According to HSE06 on r2SCAN geometries, Ta-doped β-Ga2O3 (C2/m, 4.17% of Ga sites substituted, 1.6×10²¹ cm⁻³) (ordered neutral dopants, site CN = 6 (O neighbors), undoped-host lattice (r2SCAN), w/o SOC) (remark: not checked against measurements) has a theoretical mean energy of the majority-spin Ta d level in the gap (above the valence band edge) of 3.65 eV, a theoretical bottom of the majority-spin Ta d level in the gap (above the valence band edge) of 3.61 eV, a theoretical top of the majority-spin Ta d level in the gap (above the valence band edge) of 3.70 eV, a filling of the majority-spin Ta d level in the gap of 100 % and a share on Ta of the majority-spin Ta d level in the gap of 78 %.